Computed values

formula, symmetry, case, method, remark, result
melt-quenched amorphous InGaZnO4 (quench rate 270 K/ps), -, "O atom (bonded to 1 In and 2 Zn; 2.90 Å from the defect) at an O vacancy holding one H (charge -1; as H on metal; the missing O was bonded to 1 In, 1 Ga and 2 Zn; nearest metals Ga at 1.9 Å, Zn at 2.1 Å, In at 2.3 Å, Ga at 2.4 Å and Zn at 2.5 Å)", LAK on r2SCAN geometries, "such values missed their lab check; a learned potential made the glass; metals trap two of the electrons, and in HSE06 such forms are almost never as stable as charge +1", C_Q (e²qQ/h) of ¹⁷O 2.52 MHz
"model SiOCH: methylated a-SiO2, 2.8 Si-CH3 nm⁻², 1.4 OH nm⁻²", -, "reaction O-[C3H9Si]* + Hf(NMe2)4 → O-Hf(NMe2)3* + [C3H9Si]NMe2 (Hf(NMe2)4 = tetrakis(dimethylamido)hafnium) at a full inhibitor layer of (dimethylamino)trimethylsilane (bound by SiMe3(NMe2) + H* → SiC3H9* + C2H7N; 0.7 per nm²), 10 Pa gas pressure, 1.45 nm² cell", transition-state theory on r2SCAN+rVV10, not checked against measurements; an unconfirmed saddle; one patch of a glass that a learned potential made; the slab may have a lower form; with estimated vibrations, "lg(A/s⁻¹) for the forward reaction of the adsorbed reactant, T = 250 °C 9.9; common logarithm of the forward reaction rate coefficient (per second, from the adsorbed state) at 250 °C -3.7"
monoclinic HfO2, P21/c, "interstitial H, charge -1, no free-carrier scattering, 1e20 defects/cm³", PBEsol (partly with r2SCAN force constants) + T-matrix and Boltzmann transport, the same calculation in r2SCAN missed its lab check on dopants that give free carriers; the defect's scattering is probably a little low; the host's anharmonic force constants fit less well than usual, mean defect-induced phonon scattering rate at 1.5 THz 2.7 ns⁻¹; mean defect-induced phonon scattering rate at 2 THz 18 ns⁻¹; mean defect-induced phonon scattering rate at 3 THz 37 ns⁻¹; mean defect-induced phonon scattering rate at 4 THz 41 ns⁻¹; mean defect-induced phonon scattering rate at 6 THz 61 ns⁻¹; mean defect-induced phonon scattering rate at 8 THz 89 ns⁻¹